DFT results

According to HSE06//r²SCAN+rVV10, TiO2-terminated tetragonal SrTiO3 (001), bare before modification, with 7.4 O/nm² substituted by 2 Cl each (surface area of 1.21 nm² per cell) (remark: a rebuilt layer, which a real surface needn't reach) has a ΔV_vac relative to the unmodified surface, referenced to the bulk-like potential in the slab interior of 1.20 eV.
At the rev-vdW-DF2//r²SCAN+rVV10 level, germanium (100)-(2×1) whose dimers each hold one OH and one hydrogen, all OH on the same side of the row, after 3.1 OH per nm² are replaced by chlorine (surface area of 1.28 nm² per cell) (remark: r2SCAN+rVV10 missed its lab check on level shifts) shows a ΔV_vac relative to the unmodified surface, referenced to the bulk-like potential in the slab interior of 0.84 eV.
At the rev-vdW-DF2//r²SCAN+rVV10 level, initially bare 4H-SiC(11-20), after adsorbing 3.7 I per nm² (1.07 nm² cell) (remark: r2SCAN+rVV10 missed its lab check on level shifts) shows a ΔV_vac relative to the unmodified surface, referenced to the bulk-like potential in the slab interior of -0.29 eV.
According to RPBE//r²SCAN+rVV10, an initially bare α-MoO3(010) slab carrying 10.8 adsorbed HBr per nm² (surface area of 1.29 nm² per cell) (remark: a rebuilt layer, which a real surface needn't reach; the slab may be too thin) has a ΔV_vac relative to the unmodified surface, referenced to the bulk-like potential in the slab interior of -1.02 eV.
At the r²SCAN+rVV10 level, GaN(0001) at 3 F per 4 top-layer Ga, in which 5.7 N atoms per nm² have each been replaced by 3 F (surface area of 1.05 nm² per cell) (remark: a rebuilt layer, which a real surface needn't reach; the polar slab has an unscreened field) shows a ΔV_vac relative to the unmodified surface, referenced to the bulk-like potential in the slab interior of 0.72 eV.